{"formula": "isolated system of one neutral rubidium atom and one neutral iodine atom", "case": "lowest-energy electronic solution found, vs. two non-interacting atoms", "xc": "scalar-relativistic Hartree-Fock", "remark": "not checked against measurements", "pair interaction energy at an interatomic distance of 1.3 Å [eV]": 90.69, "pair interaction energy at an interatomic distance of 1.4 Å [eV]": 65.18, "pair interaction energy at an interatomic distance of 1.5 Å [eV]": 47.09, "pair interaction energy at an interatomic distance of 1.6 Å [eV]": 34.52, "pair interaction energy at an interatomic distance of 1.8 Å [eV]": 18.84, "pair interaction energy at an interatomic distance of 2 Å [eV]": 9.519}
{"formula": "isolated system of one neutral argon atom and one neutral nickel atom", "case": "lowest-energy electronic solution found, vs. two non-interacting atoms", "xc": "scalar-relativistic Hartree-Fock", "remark": "not checked against measurements", "pair interaction energy at an interatomic distance of 1.8 Å [eV]": 4.522, "pair interaction energy at an interatomic distance of 2 Å [eV]": 2.636, "pair interaction energy at an interatomic distance of 2.2 Å [eV]": 1.654, "pair interaction energy at an interatomic distance of 2.4 Å [eV]": 1.088, "pair interaction energy at an interatomic distance of 2.6 Å [eV]": 0.727, "pair interaction energy at an interatomic distance of 2.8 Å [eV]": 0.485}
{"formula": "isolated system of one neutral nickel atom and one neutral osmium atom", "case": "lowest-energy electronic solution found, vs. two non-interacting atoms", "xc": "scalar-relativistic CCSD(T)", "remark": "not checked against measurements", "pair interaction energy at an interatomic distance of 0.35 Å [eV]": 7548.9, "pair interaction energy at an interatomic distance of 0.9 Å [eV]": 239.8}
{"formula": "isolated system of one neutral copper atom and one neutral platinum atom", "case": "lowest-energy electronic solution found, vs. two non-interacting atoms", "xc": "scalar-relativistic PBE0", "remark": "not checked against measurements; lacks spin-orbit coupling, which matters here", "pair interaction energy at an interatomic distance of 1.6 Å [eV]": 7.448, "pair interaction energy at an interatomic distance of 1.8 Å [eV]": 0.934, "pair interaction energy at an interatomic distance of 2 Å [eV]": -1.494, "pair interaction energy at an interatomic distance of 2.2 Å [eV]": -2.225}